Formula & System & Theory & Shortest bond length from Ti to the ligand's carboxyl O [Å] & Longest bond length from Ti to the ligand's carboxyl O [Å] & Bond length from Ti to hydroxide [Å] & Shortest bond length from Ti to water [Å] & Longest bond length from Ti to water [Å] \\
\hline
uncharged aqueous species [Ti(C$_2$O$_4$)(OH)$_2$(H$_2$O)$_2$] & distorted octahedral, singlet, ligand bound by 2 carboxyl O; ligand, in any protonation state: oxalate & B3LYP-D4/C-PCM with no outer waters & 1.983 & 2.025 & 1.804 & 2.121 & 2.205 \\